Simulation summary

Formula & Symmetry & System & Theory & Remark & Formation energy [eV] \\
\hline
ordered MoS0.25Se1.75 & P3m1, no. 156 & neutral selenium-on-molybdenum antisite (site 4 of 4), 36-atom cell, from the pure elements & rev-vdW-DF2 & - & 5.06 \\
ordered CdSe0.5Te0.5 & P1, no. 1 & neutral selenium-on-tellurium antisite (site 1 of 3), 24-atom cell, from the pure elements & DFT-PBE & doubtful: it includes the strain energy of another functional's geometry & -0.36 \\
BiSb3Te6 & Cm & neutral Sb interstitial, 30-atom cell, from the pure elements & DFT (LDA) & - & 1.52 \\
ordered GaTe0.25Se0.75 & P3m1, no. 156 & neutral vacancy on the tellurium sublattice, 32-atom cell, from the pure elements & PBE+D3(BJ) & - & 1.95 \\
Si2CGe & Cm & neutral Ge vacancy (site 2 of 3), 24-atom cell, from the pure elements & PBE+rVV10L & doubtful: it includes the strain energy of another functional's geometry & 0.14 \\
CoNiSi4 & R-3m & neutral Ni vacancy, 24-atom cell, from the pure elements & SevenNet-l3i5 (machine-learned potential) & - & 1.57 \\
ordered Hf0.4Zr0.2Ti0.4N & C2/m, no. 12 & neutral hafnium-on-titanium antisite, 30-atom cell, from the pure elements & DFT-r2SCAN & doubtful & 0.02 \\
TaWN2 & Pmm2, no. 25 & neutral vacancy on the tungsten sublattice, 32-atom cell, from the pure elements & optB86b-vdW & doubtful: it includes the strain energy of another functional's geometry & -1.74 \\
ordered GaTe0.5Se0.5 & P63mc, no. 186 & neutral vacancy on the tellurium sublattice, 32-atom cell, from the pure elements & DFT (LDA) & doubtful: it includes the strain energy of another functional's geometry & 2.41 \\
Ag2Li4BiSb & P4/nmm & neutral Ag vacancy (next to 8 Li and 4 Sb), 32-atom cell, from the pure elements & DFT-PBEsol & - & 0.24 \\
TaNbMo2Al12 & Pmmm & neutral Al vacancy (site 3 of 6), 32-atom cell, from the pure elements & PET-OMAD-S (machine-learned potential) & - & 1.54 \\
GaAl5N6 & Cm, no. 8 & neutral hydrogen interstitial, 36-atom cell, from the pure elements & DFT-PBEsol & doubtful: it includes the strain energy of another functional's geometry & 3.02 \\
CsCl-type MgAu & - & neutral magnesium-on-gold antisite, 32-atom cell, Mg-rich & DFT-PBE & - & -0.29 \\
AlPb2TaO6 & Pmm2, no. 25 & neutral vacancy on the oxygen sublattice (site 2 of 5), 40-atom cell, from the pure elements & DFT-PBEsol & - & 5.02 \\
lanthanum copper oxyselenide (LaCuOSe) & P4/nmm, no. 129 & neutral vacancy on the lanthanum sublattice, 32-atom cell, from the pure elements & DFT-PBE & doubtful: it includes the strain energy of another functional's geometry & 8.32 \\
aluminum arsenide (AlAs) & Pa-3, no. 205 & neutral arsenic-on-aluminum antisite, 32-atom cell, Al-rich & DFT-PBE & doubtful: it includes the strain energy of another functional's geometry & 2.07 \\
Hg3Zn3Se3Te2S & P31m, no. 157 & neutral vacancy on the selenium sublattice, 36-atom cell, from the pure elements & r²SCAN+SOC & doubtful: it includes the strain energy of another functional's geometry & 1.56 \\
PdTaNbS6 & Cm, no. 8 & neutral interstitial niobium, 27-atom cell, from the pure elements & rev-vdW-DF2 & doubtful: it includes the strain energy of another functional's geometry & -0.52 \\
InAl2Sb3 & P1 & neutral In vacancy (site 2 of 2), 24-atom cell, from the pure elements & DFT-PBE & doubtful & 2.29 \\
TaMoSe4 & Cm, no. 8 & neutral vacancy on the molybdenum sublattice, 36-atom cell, from the pure elements & SevenNet-l3i5 (machine-learned potential) & doubtful: it includes the strain energy of another functional's geometry & 3.77 \\
HfSn2GeO8 & Imm2, no. 44 & neutral vacancy on the oxygen sublattice (site 2 of 4), 36-atom cell, from the pure elements & SevenNet-l3i5 (machine-learned potential) & - & 4.34 \\
ZnCr2O4 & Fd-3m & neutral Zn vacancy, 28-atom cell, from the pure elements & DFT-PBEsol & not the ground state & 2.11 \\
MgSn3O4 & I4mm, no. 107 & neutral tin-on-magnesium antisite, 32-atom cell, from the pure elements & rev-vdW-DF2 & - & 1.93 \\
ordered Ge0.5Si0.5CrSe3 & - & neutral germanium-on-chromium antisite in a sheet, 30-atom cell, from the pure elements & r²SCAN+rVV10 & doubtful: it includes the strain energy of another functional's geometry & 1.86 \\